DFT results

Task: estimate the r2SCAN meta-GGA result for LaPd2Sb2 [P4/nmm].
Answer: volume 23 Å³ per atom

Q: What does r2SCAN meta-GGA give for TiPd12 [Im-3]?
A: The volume is 15 Å³ per atom.